At the rev-vdW-DF2 level, MoI2 adsorbed on O-precovered Mo(110) with 6.2 O atoms per nm² (simulation cell of 1.12 nm² in the surface plane) (remark: this method missed its lab check on clean surfaces; the layer rearranges into a higher form than its reference, and a lower one may exist; a bond is so stretched that an adsorbate may be little more than its pieces; an adsorbed state may be short-lived) shows an adsorption energy penalty vs. the clean surface (positive = weaker binding) of 1.20 eV.
At the r2SCAN+rVV10//rev-vdW-DF2 level, H2 adsorbed on I-precovered Ru(0001) with 5.9 I atoms per nm² (simulation cell of 1.02 nm² in the surface plane) (remark: the same calculation in rev-vdW-DF2 missed its lab check on clean surfaces; it may split as it lands) shows an adsorption energy penalty vs. the clean surface (positive = weaker binding) of 0.02 eV.
At the r2SCAN+rVV10//rev-vdW-DF2 level, Ir(MeCp)(cod) adsorbed on Ir(111) precovered with 5.6 NH per nm² (1.61 nm² cell, cod: 1,5-cyclooctadiene) (remark: the same calculation in rev-vdW-DF2 missed its lab check on clean surfaces; the layer has a lower arrangement that the search missed; the search may have missed a lower arrangement of the layer; it binds differently on the clean surface) shows an adsorption energy penalty vs. the clean surface (positive = weaker binding) of 0.31 eV.
At the rev-vdW-DF2 level, Al(CH3)3 adsorbed on Al/Ni-terminated NiAl(110) precovered with 1.8 (Cp) per nm² (1.64 nm² cell) (remark: this method missed its lab check on clean surfaces; the clean surface's cell may differ in width) shows an adsorption energy penalty vs. the clean surface (positive = weaker binding) of 0.02 eV.
According to RPBE//rev-vdW-DF2, Rh(acac)(cod) adsorbed on Rh(111) precovered with 5.7 NH per nm² (1.57 nm² cell, acac: acetylacetonate, cod: 1,5-cyclooctadiene) (remark: the same calculation in rev-vdW-DF2 missed its lab check on clean surfaces; it binds differently on the clean surface) has an adsorption energy penalty vs. the clean surface (positive = weaker binding) of -0.02 eV.
At the RPBE//rev-vdW-DF2 level, Cu(acac)2 adsorbed on Al-terminated θ-CuAl2(001) precovered with 10.9 O per nm² (1.83 nm² cell, acac: acetylacetonate) (remark: the same calculation in rev-vdW-DF2 missed its lab check on clean surfaces; the surface itself rearranges; the layer rearranges into a lower form than its reference; an adsorbed state may be short-lived; it may split as it lands; a bond is so stretched that an adsorbate may be little more than its pieces; it binds differently on the clean surface) shows an adsorption energy penalty vs. the clean surface (positive = weaker binding) of 0.32 eV.